Calculated properties

Q: What does DFT (r2SCAN) give for Th2Ge [I4/mcm]?
A: The shear modulus is 43.4 GPa, the Young's modulus is 111 GPa, the Poisson ratio is 0.28, the density is 10.6 g/cm³, the hydrostatic bulk modulus is 82.6 GPa and the universal anisotropy index is 0.28.

Q: What does r2SCAN+rVV10 give for monoclinic GaSe2 [#6]?
A: The electrons per atom (filled shells, Ga 4s) is 1.1, the band centre from the valence band top (filled shells, Ga 4s) is -7.74 eV, the electrons per atom (filled shells, Ga 4p) is 1.7, the electrons per atom (filled shells, Se 4p) is 4.3 and the band centre from the valence band top (filled shells, Se 4p) is -3.59 eV.

Q: What does DFT (r2SCAN) give for monoclinic SnAlHf2 [#11]?
A: The colour CIELAB (L*) is 75, the colour CIELAB (a*) is 1, the colour CIELAB (b*) is 3 and the colour CIELAB (C*) is 3.

Q: What does DFT (r2SCAN) give for La3Pt2Zn9 [Immm]?
A: The permittivity at 633 nm (ε1) is -6.9 and the permittivity at 633 nm (ε2) is 18.